Calculated properties

Crystal & Space group & Case & Method & Remark & Energy relative to the ferromagnetic start [meV per V atom] \\
\hline
In$_3$VO$_6$ & R3, #146 & alternating spin-up and spin-down (0001) planes & r2SCAN & doubtful: it includes the strain energy of another functional's geometry & -5.08 \\
Pt$_2$V$_2$Se$_5$Te$_3$ & P3m1, #156 & alternating spin-up and spin-down (0001) planes & r²SCAN+D3(BJ) & doubtful: it includes the strain energy of another functional's geometry & -1.17 \\
VKCs$_2$Br$_6$ & Fm-3m, #225 & alternating spin-up and spin-down (111) planes & LDA & doubtful: it includes the strain energy of another functional's geometry & 16.95 \\
Sc2V2AsP3O16 & Cm & no spin & PBEsol & - & 625.0 \\
Pt$_2$VS$_6$ & R-3, #148 & alternating spin-up and spin-down (0001) planes & HISS & doubtful: it includes the strain energy of another functional's geometry & -29.65 \\
VHgS$_2$ & Pmc2$_1$, #26 & alternating spin-up and spin-down (100) planes & HISS & doubtful: it includes the strain energy of another functional's geometry & -2.33 \\
D022 Pt$_3$V & I4/mmm, #139 & alternating spin-up and spin-down (110) planes & r2SCAN & doubtful: it includes the strain energy of another functional's geometry & -19.90 \\
V$_2$Ba$_3$O$_7$ & I4/mmm, #139 & spin-restricted & SCAN+rVV10 & doubtful: it includes the strain energy of another functional's geometry & 143.3 \\
V$_2$MgO$_4$ & Cmcm, #63 & alternating spin-up and spin-down (010) planes & HSE06 & doubtful: it includes the strain energy of another functional's geometry & -36.24 \\
vanadium tribromide & C2/m, #12 & alternating spin-up and spin-down (100) planes & LDA & doubtful: it includes the strain energy of another functional's geometry & 96.46 \\
HfVS$_4$ & I-4, #82 & spin-restricted & r2SCAN & doubtful: it includes the strain energy of another functional's geometry & 362.6 \\
stibivanite (Sb$_2$VO$_5$) & C2/c, #15 & alternating spin-up and spin-down (001) planes & HSE06 & doubtful: it includes the strain energy of another functional's geometry & -4.83 \\